reaction of adsorbed cyclo[CH(O)CHCHCHCH] with adsorbed O to adsorbed cyclo[CCHCH(O)CHCH] and OH on Ir(100) by harmonic transition-state theory on rev-vdW-DF2 (remark: this method missed its lab check on barriers; the barrier may be too low, as DFT didn't follow the whole path) → log10 of the forward rate constant in s⁻¹ (200 °C, per site at unit coverages) 0.7, log10 of the forward rate constant in s⁻¹ (300 °C, per site at unit coverages) 2.8, log10 of the forward rate constant in s⁻¹ (400 °C, per site at unit coverages) 4.3, log10 of the backward rate constant in s⁻¹ (300 °C, per site at unit coverages) 4.8